Calculated properties

step in which adsorbed CH2C(C)CH2 and adsorbed O react to give adsorbed CH2C(C)CH and adsorbed OH on Mo(111) by rev-vdW-DF2 (remark: this method missed its lab check) => activation barrier from the separately adsorbed reactants 0.92 eV
NaBa2O in Cmme, r2SCAN structure, axes a < c < b by r²SCAN + Boltzmann transport with a constant mean free path (remark: not checked against measurements; without dispersion, so weakly bound layers or chains may lie too far apart) => transverse orbital magnetoresistance Δρ/ρ (averaged over three axes, with field times mean free path at 100 T nm) 2.0 %, transverse orbital magnetoresistance Δρ/ρ (averaged over three axes, with field times mean free path at 1000 T nm) 47 %, longitudinal orbital magnetoresistance Δρ/ρ (averaged over three axes, with field times mean free path at 100 T nm) 0.89 %, longitudinal orbital magnetoresistance Δρ/ρ (averaged over three axes, with field times mean free path at 1000 T nm) 18 %
gas-phase dissociative electron attachment e⁻ + Hf(OMe)4(PH3) → Hf(OMe)4⁻ + PH3 by B2GP-PLYP-D3(BJ)//ωB97X-D3(BJ) (remark: not checked against measurements) => thermochemical threshold energy at 0 K 1.00 eV
α-cristobalite SiO2(101) with 2.4 OSiMe3 and 2.4 OH per nm², recoil ejection of CH3 from the surface, kick along the outward normal to the group CH3 as a whole, which has 1 C-Si bond to the surface and whose C lies 1.00 Å below the highest atom, 1.63 nm² cell at 0 K, one trajectory after a recoil of 5.055 eV by r²SCAN molecular dynamics => magnetic moment within the CH3's atomic spheres (at 6.68 fs) 0.00 μB, magnetic moment within the CH3's atomic spheres (at 14.52 fs) 0.00 μB, magnetic moment within the CH3's atomic spheres (at 24.44 fs) 0.00 μB, magnetic moment within the CH3's atomic spheres (at 39.26 fs) 0.37 μB, magnetic moment within the CH3's atomic spheres (at 58.76 fs) 0.43 μB, magnetic moment within the CH3's atomic spheres (at 82.76 fs) 0.45 μB
a Ti vacancy in a stack of monoclinic HfO2(010) between TiN(001) electrodes with 3.7 more O per nm², in the electrode's outer plane at interface 1, at a site bonded to 5 N + 1 O, 9.4×10¹³ per cm² by GGA-PBEsol (remark: one site in one model; only its sign was checked against measurements) => shift of the electron barrier (positive if the effective work function rises) -0.03 eV
Al2O3 on the cation-terminated In0.5Ga0.5As(001) surface, In atom (bonded to 3 As at 2.68 to 2.75 Å and 1 In at 3.07 Å; 2.1 Å from the defect's centre; 6.8 Å into the In0.5Ga0.5As from the interface) at an As vacancy (charge +1; 7.9 Å into the In0.5Ga0.5As from the interface) in a stack by r²SCAN ΔSCF on HSE06 geometries (remark: atoms' shifts narrowly missed their lab check; one small model of the interface; the alloy is an ordered stand-in) => core-level In 3d binding-energy shift (relative to the mean line inside the In0.5Ga0.5As without the defect) 0.16 eV
isolated slab with 6 metal-atom layers built from bulk P42/nmc ZrO2 in the (001) orientation, indexed on a 3.6 × 3.6 × 5.2 Å cell, with 1 × (O replaced by 2 F) on each face per 26 Å² cell by HSE06 on r²SCAN+rVV10 geometries (remark: not checked against measurements) => energy of the crystal that it was cut from relative to the bulk monoclinic (P21/c) phase 95.3 meV per cation
gas-phase RhCl3···BH3 adduct formed prior to ligand exchange to RhHCl2 and BH2Cl, singlet by ωB97X-D3(BJ) => Rh-Cl distance (bond that the reaction breaks) 2.18 Å, Rh-Cl Mayer bond order (bond that the reaction breaks) 1.09, B-H distance (bond that the reaction breaks) 1.32 Å, B-H Mayer bond order (bond that the reaction breaks) 0.58, Rh-H distance (bond that the reaction forms) 1.72 Å, Rh-H Mayer bond order (bond that the reaction forms) 0.33
the first transition state in the aqueous cleavage of the Ge-O bond of GeCl(OH)2-OGeH3 (a cluster model of GeO2) by water, 3 further explicit waters, in pure water, associative path; at this point: Ge-O forms by ωB97M-V/SMD//B3LYP-D4 => Ge-O Wiberg bond order (bond to the leaving group) 0.74, intrinsic atomic orbital charge on the central Ge 1.59 e, intrinsic atomic orbital charge on the leaving O -0.91 e, Ge-O Wiberg bond order (forming bond) 0.18
rutile TiO2 with 2 B for Ti and 1 O vacancy in 8 formula units, lowest arrangement found, stress-free, space group P1, the ideal rutile cell's axes a ≤ b, single domain at 0 K and fixed strain by GGA-PBEsol (remark: the same calculation in r2SCAN+rVV10 missed its lab check; the rutile cell is probably only metastable; the cell is polar, so this may be a frozen ferroelectric's response; undoped rutile TiO2 comes out much too soft) => lowest principal static permittivity 29.3, middle principal static permittivity 31.0, highest principal static permittivity 42.5
the gas-phase dissociative ionization e⁻ + WO2H(OiPr) → W(O)H(OiPr)⁺ + O + 2 e⁻ by r²SCAN-D4//ωB97X-D3(BJ) (remark: not checked against measurements) => thermochemical threshold energy at 0 K 15.07 eV
interstitial oxygen in amorphous indium gallium zinc oxide (In:Ga:Zn = 3:2:1), mean over sites by HSE (remark: a learned potential made the glass; not checked against measurements, and a related check on crystals missed) => transition level above valence band (0/-2) 1.61 eV
Y-substituted rutile TiO2 (8-f.u. supercell, 2 Y_Ti, 1 oxygen vacancy), lowest arrangement found, (110) film clamped to the lattice of RuO2, space group Cm by DFT-LDA (remark: not checked against measurements; the rutile cell is partly reconstructed; for one orientation of the dopants) => strain energy relative to the stress-free cell 54.6 meV per formula unit, mean in-plane stress (positive if tensile) -3.1 GPa, strain imposed on the film's plane through the basal lattice constant (positive if tensile) -5.65 %, strain imposed on the film's plane through lattice constant c (positive if tensile) -0.73 %
wurtzite-type ZnO, (0001) film at +1% biaxial strain, uniform polarization reversal through the layered hexagonal structure by GGA-PBEsol (remark: not checked against measurements) => switching barrier 198.6 meV per formula unit
CoSi in P213, (201) surface plane, outer planes as cut: Si/Si/Co/Co at depths of 0.0/0.3/0.4/0.6 Å by RPBE//rev-vdW-DF2 (remark: not checked against measurements) => work function 4.51 eV; vs lab value: CoSi (P213): work function 4.87 eV (polycrystal)
monoclinic HfO2 in P21/c, N substitutional on O (N_O), on the O site with 3 Hf neighbours at a mean 2.08 Å, net spin 1 μB at charge +4 and 0 μB at charge +3, in a metastable form at charge +3 by DD-r²SCAN (remark: it has rearranged away from the named sites; one charge is never the lowest (negative U); such values missed their lab check) => emission width at 0 K (electron capture at charge +4) 0.52 eV